First-principles data

According to DFT (PBE), TlAlF₄ (space group I4/mcm, #140) ((110) plane strained biaxially by -0.75%) (remark: doubtful) has a direction-averaged hole mass mh (harmonic mean) of 1.299 mₑ. At the DFT (PBEsol) level, cubic BaTiO₃ (space group Pm3̄m, #221) ((001) plane strained biaxially by +2.4%) (remark: doubtful) shows a direction-averaged hole mass mh (harmonic mean) of 1.162 mₑ. According to revTPSS, CaSrHf2O6 (space group P4/mmm) (remark: doubtful) has a direction-averaged hole mass mh (harmonic mean) of 1.217 mₑ. At the GFN1-xTB (tight binding) level, GeSi₅N₈ (space group I4̄, #82) ((001) plane strained biaxially by -0.8%) (remark: doubtful) shows a direction-averaged hole mass mh (harmonic mean) of 2.236 mₑ.